Simulation summary

formula & space group & system & functional & remark & result \\
\hline
aqueous cleavage of the Si-H bond of Si-H on the dimer of a nine-atom cage cut from Si(100) and capped with H (a cluster model of silicon) by water & - & neat H₂O, associative path, 3 added explicit H₂O & PBE0-D3(BJ)/SMD//B3LYP-D4 & this method missed its lab check & ΔG‡ at 25 °C (maximum rise in G from the reactants or any prior minimum) 124.2 kJ/mol; lg(k/s⁻¹) per bond from Eyring theory in pure H2O at 25 °C -9.0 \\
gas-phase reaction Sn(OEt)4 → Sn(OH)(OEt)3 + C2H4 & - & - & transition-state theory on ωB97M-V//PBE0-D3(BJ) & not checked against measurements & decadic logarithm of k∞ in s⁻¹ at a temperature of 200 °C -14.1; decadic logarithm of k∞ in s⁻¹ at a temperature of 300 °C -9.2; decadic logarithm of k∞ in s⁻¹ at a temperature of 400 °C -5.6 \\
TiN(111) covered by a complete O layer continuing the N sublattice, with H on one third of the O atoms & - & reaction O-H* + HfCl4 → O-HfCl3* + HCl at a full inhibitor layer of trimethoxy(propyl)silane (bound by Si(nPr)(OMe)3 + H* → SiC5H13O2* + CH4O; 1.8 per nm²), less one molecule per cell,, 1.62 nm² slab cell, gas phase at 10 Pa & transition-state theory on optB88-vdW//r2SCAN+rVV10 & not checked against measurements; with estimated vibrations & log10 of the net turnover frequency in s⁻¹ at 150 °C, neglecting competing reactions 4.1; log10 of the net turnover frequency in s⁻¹ at 250 °C, neglecting competing reactions 4.1; log10 of the net turnover frequency in s⁻¹ at 350 °C, neglecting competing reactions 4.1 \\
gas-phase dissociation SiEtCl2⁺ → SiCl2 + C2H5⁺ & - & - & ωB97M-V//ωB97X-D3(BJ) & not checked against measurements & dissociation energy (T = 0 K) 2.72 eV \\
trititanium aluminide & No. 194 & titanium atoms randomly occupying aluminum lattice sites, concentration 25% on the aluminum sublattice, 6.2 per 100 sites overall & r2SCAN on PBEsol geometries & - & density of states at the Fermi level 0.56 states/(eV atom) \\
AlMe2Cl adsorbed on amorphous SiO2 with 4.1 OH per nm² & - & molecular adsorption, coverage 0.69 nm⁻² & r2SCAN+rVV10 & one small patch, and a learned potential made the glass; the surface is metastable, as it has a lower form & net Bader charge of the adsorbate 0.04 e; change in vacuum level on adsorption 0.47 eV \\
Cu6/Rh(111) & - & not reacted with the substrate & r2SCAN+rVV10 & this method missed its lab check; the slab's magnetism may be an artefact & energy of the heaped or upright form less the flat-lying form 0.98 eV \\
antiparallel bilayer PtS₂ halfway between the AbC AcB and AbC BaC stackings & - & under -2% biaxial strain, stacking listed bottom to top, anions in uppercase & rev-vdW-DF2 & not checked against measurements; sensitive to the choice of valence shells & E_tot − E_tot(AbC AcB stacking) 22.27 meV per unit cell; vdW gap d_vdW (atomic plane to atomic plane) 3.007 angstrom \\
F-covered amorphous HfO₂ (6.7 F atoms/nm²) & - & reaction Hf(C2H5)3* + F* + Zn(C2H5)2(g) → Hf(C2H5)4* + ZnF(C2H5)(g) at a top Hf atom (originally bonded to 5 F and 1 O), cell area 1.19 nm² & RPBE//r2SCAN+rVV10 & not checked against measurements; a state may be metastable; one patch of a glass that a learned potential made; the surface is metastable, as it has a lower form & ΔE_uptake of the ligand 2.56 eV \\
AlN(10-10), with one NH2 on each top Al and one H on each top N & - & F atom (in F5W; bonded to W) of the adsorbed product of the step N-H* + WF6 → N-WF5* + HF, coverage 1.08 per nm² & r2SCAN ΔSCF on r2SCAN+rVV10 geometries & its lab check passed, but had no case like this; the product may have lower forms & F 1s core ionization energy (relative to the vacuum level of the surface with no adsorbate, calibrated using one experimental peak) 687.32 eV \\
N₂H₄* + Br* → NH₂NH* + HBr* step on the (111) surface of Mo & - & - & harmonic transition-state theory on rev-vdW-DF2 & this method missed its lab check on barriers & log10 k_fwd (s⁻¹ per site, unit coverages) at 200 °C -1.7; log10 k_fwd (s⁻¹ per site, unit coverages) at 300 °C 0.9; log10 k_fwd (s⁻¹ per site, unit coverages) at 400 °C 2.8; log10 kb (s⁻¹ per site, unit coverages) at 300 °C 11.2 \\
RuAl & Pm-3m & C migration by the interstitial mechanism, at the highest saddle for diffusion in three dimensions, C next to 2 Ru and 2 Al & r2SCAN & rough, from a coarse k-mesh & defect relaxation volume 10.9 Å3 \\